Simulation summary

monoclinic Ba3Cu4As4 (60-1) (C2/m, monoclinic) / DFT (r2SCAN) / surface energy: 0.68 J/m2
PrScS3 (Pnma) / r²SCAN+rVV10 / bulk modulus: 83 GPa
orthorhombic Cu2MgSiSeS3 (Pmn21, orthorhombic) / hybrid DFT (HSE06) / calculated band gap: 2.77 eV
tetragonal Sr2Pd7ZnP3 (I-4m2, tetragonal) / r²SCAN with the coupling to phonons / Sommerfeld coefficient γ in r2SCAN, with any correction for spin-orbit coupling: 16.23 mJ/(mol K²)
hexagonal CaAuP (P63/mmc, hexagonal) / r²SCAN, with independent particles / film's extinction coefficient k at 248 nm: 1.77 / film's refractive index n at 248 nm: 2.14
Ta2N (P-31m) / the Boltzmann equation for a metal (on r²SCAN's electron-phonon coupling, with PBEsol's spin-orbit correction) / mean free path of electrons at 300 K in r2SCAN, with any correction for spin-orbit coupling: 5.4 nm / phonon-limited resistivity at 300 K in r2SCAN, with any correction for spin-orbit coupling: 32.83 μΩ cm / resistivity at 300 K of a square wire 8 nm wide in r2SCAN, with any correction for spin-orbit coupling: 29.3 μΩ cm / Drude lifetime of the electrons at 300 K in r2SCAN, with any correction for spin-orbit coupling: 9.9 fs / ratio of the highest to the lowest resistivity by direction: 2.26 / phonon-limited resistivity at 300 K along the best direction: 20.62 μΩ cm
orthorhombic BeRh2O4 (201) (Pnma, orthorhombic) / DFT (r2SCAN) (remark: may be polar) / surface energy: 2.13 J/m2
Ca2Ag5 (Ibam), (100) surface / DFT (r2SCAN) / surface energy: 0.78 J/m2
tetragonal calcium ferrate(VI) (CaFeO4) (I41/a, tetragonal) / DFT (r2SCAN) / density: 3.62 g/cm³ / energy above competing phases: 98 meV/atom / cohesive energy: 4.82 eV/atom
tetragonal CaPd4Si2 (P42/mnm, tetragonal) / r²SCAN, with independent particles / film's extinction coefficient k at 365 nm: 2.20 / film's refractive index n at 365 nm: 1.62
stannite Cu2ZnSiTe4 (I-42m, tetragonal) / a fit to the RPA's screening (on r²SCAN's bands) / inverse range of the screening: 1.18 Å⁻¹
hexagonal RuZn5 (P-62m, hexagonal) / DFT (r2SCAN) / net magnetic moment: 0.00 μB/atom